crystal	symmetry	functional	remark	directionally averaged hole effective mass (harmonic mean) [m_e]
Cu2ScGaO4	P-3m1	GGA-PBEsol	doubtful	1.041